First-principles data

crystal	case	functional	remark	result
interstitial N atom beneath the NiSi2(111) surface with Si termination	N coverage 5.9 atoms/nm² (3 per cell), most weakly bound atom at its most stable subsurface site within 2.58 Å of the surface, the rest staying adsorbed	rev-vdW-DF2	the layer reconstructs the surface, and other reconstructions may be lower	height h of N above the top atoms of the bare surface -2.22 Å; d_min(N–Si) 1.78 Å; d_min(N–Ni) 2.02 Å; distance from N to its nearest N neighbor in the adlayer 2.87 Å; N Bader charge -2.08 e
a 3-atom Zn cluster on Ir(111)	lowest form found, unreacted with the surface	r²SCAN+rVV10	this method missed its lab check	energy released per atom when isolated adatoms aggregate into the cluster (positive if exothermic) 0.13 eV; energy to remove one atom from the cluster as an isolated adatom 0.34 eV; excess energy per atom relative to the bulk metal -0.52 eV; mean adsorption energy per atom relative to free atoms (positive = exothermic) 2.20 eV
amorphous GaZnO_x (Ga/Zn = 1/2)	O atom (bonded to 2 Ga and 1 Zn; 3.09 Å from the defect) at interstitial H (charge -1; as H on metal; nearest metals Ga at 1.6 Å, Ga at 2.4 Å, Zn at 3.0 Å, Zn at 3.2 Å and Zn at 3.3 Å)	r2SCAN	not checked against measurements; a learned potential made the glass; usually not the lowest form at this charge; includes a lasting rearrangement of the glass; without the cell's charged background, about 0.2 eV higher per unit of positive charge; with the core hole its sign may differ	O 1s binding energy shift in the initial-state approximation, relative to the O mean in the pristine film 0.16 eV; initial-state O 1s core-level binding energy shift relative to the same atom in the defect-free structure 0.00 eV
amorphous InZnO_x (In/Zn = 1/1)	O atom (of those within 4 Å) whose 1s level changes most at an O vacancy (charge 0)	LAK with a full core hole on r²SCAN geometries	such values missed their lab check; a learned potential made the glass; some sites may ionize in a larger cell; some sites aren't minima in HSE06; some sites include a lasting rearrangement of the glass	1σ scatter of the O K-edge XAS center-of-gravity shift over 25 sites 0.16 eV; change in centroid energy of an atom's O K-edge absorption on introducing the defect, averaged over the 10 sites with a first coordination shell of 2 In and 2 Zn -0.10 eV; change in centroid energy of an atom's O K-edge absorption on introducing the defect, averaged over the 3 sites with a first coordination shell of 3 In and 1 Zn 0.06 eV; change in centroid energy of an atom's O K-edge absorption on introducing the defect, averaged over the 7 sites with a first coordination shell of 1 In and 3 Zn -0.08 eV
zinc blende Zn0.67Mg0.33O with Ca on 16.7% of the cation sites	stress-free, one quasi-random Zn24Mg16Ca8O48 cell	r²SCAN+rVV10	not checked against measurements	ΔE relative to wurtzite 43.2 meV per formula unit
metal-insulator-metal stack (amorphous Ta2O5, TiN(001) electrodes, O excess of 5.2 atoms/nm²)	Ti atom (bonded to 1 O at 1.80 Å and 4 N at 1.98 to 2.28 Å; 2.3 Å from the defect's centre; in the electrode's outer plane) at an N vacancy (in the electrode's outer plane) in a stack	PBEsol ΔSCF on r²SCAN geometries	atoms' shifts narrowly missed their lab check; one small model of the interface	Ti 2p core-level shift relative to the same atom in the defect-free structure -0.27 eV; initial-state Ti 2p binding energy shift relative to the same atom in the defect-free structure -0.31 eV; final-state contribution to the Ti 2p core-level shift relative to the same atom without the defect 0.04 eV
zinc oxide	sodium–vacancy defect pair (Na_Zn–V_O), charge 0, spin 1/2, about Cs symmetry, nucleus: O with 4 Zn at 1.94 to 1.99 Å, 1.94 Å from the atom with the most spin, mean of 2 alike	r²SCAN on HSE06 geometries	this charge is never the stable one	nuclear quadrupole coupling constant of ¹⁷O -0.83 MHz; site spin magnetisation (Voronoi-cell integration) 0.028 electrons
hydroxylated hexagonal La2O3(0001), with 10.0 OH per nm²	O atom (in C3H7AlO; bonded to C and Al) of the adsorbed product of the step O-H* + O-AlMe(OiPr)* → (O)2Al(OiPr)* + CH4 (earlier: AlMe2(OiPr) monomer binds at O-H and loses Me as CH4), coverage 0.83 per nm²	PBEsol ΔSCF on r²SCAN+rVV10 geometries	its lab check passed, but had no case like this; one of several forms of this termination; the surface is metastable, as it has a lower form; the substrate's O line converged slowly; the product may have lower forms; a little less sure, as it converged slowly	O 1s binding energy shift relative to the substrate peak 2.71 eV
hydroxylated alpha-Al2O3 (0001) surface with 15.3 bridging OH groups per square nanometre	reaction O-H* + (O)2TiCl2* → (O)3TiCl* + HCl (later ligand exchange; following O-H* + TiCl4 → O-TiCl3* + HCl and then O-H* + O-TiCl3* → (O)2TiCl2* + HCl; the grafted Ti is bonded to two O and one OH of the surface), surface supercell of 1.37 nm²	RPBE//r²SCAN+rVV10	r2SCAN+rVV10 missed its lab check on barriers; a higher saddle may lie on the way; a lower path may exist; the products lie above the transition state; the saddle covers only part of the step	activation energy E_a 0.39 eV; ΔE‡_overall, largest rise from any state to a subsequent one, desorption step included 0.46 eV
α-cristobalite SiO2(101) with 4.9 NH2 per nm²	etch step (*O)3SiF + HCl(g) → (*O)2SiClF + *OH (HCl breaking the Si-O back bond), 1.63 nm² cell	transition-state theory on rev-vdW-DF2//r²SCAN+rVV10	r2SCAN+rVV10 missed its lab check on barriers; the surface is metastable, as it has a lower form	log10(r/s⁻¹) for barrier crossing per vacant site from the gas at 1 Torr and 25 °C -16.4; log10(r/s⁻¹) for barrier crossing per vacant site from the gas at 1 Torr and 250 °C -8.4; log10(r/s⁻¹) for barrier crossing per vacant site from the gas at 1 Torr and 600 °C -4.1
interstitial O near the interface of amorphous HfO2 on amorphous InGa3Zn2O8	3.1 Å into the amorphous HfO2 from interface 1, bonded to 1 Hf + 2 O at charge +2, bonded to 4 Hf at charge -2	r2SCAN	one site in one model; the glass itself may hold the carrier; the defect moves or rebonds away from this site; its depth differs with its charge; the same calculation in HSE06 missed its lab check	E_t − E_v (+2/+1), a-InGa3Zn2O8 0.54 eV
gaseous PMe2(OSiMe3)	name: dimethyl(trimethylsiloxy)phosphine	binary-encounter-Bethe (BEB) theory on G0W0 levels//ωB97X-D3(BJ)	not checked against measurements	total electron-impact ionization cross section Q_ion(10 eV) 0.311 Å²; total electron-impact ionization cross section Q_ion(12 eV) 1.09 Å²; total electron-impact ionization cross section Q_ion(15 eV) 3.35 Å²; total electron-impact ionization cross section Q_ion(20 eV) 9.22 Å²; total electron-impact ionization cross section Q_ion(30 eV) 17.4 Å²; total electron-impact ionization cross section Q_ion(50 eV) 23.7 Å²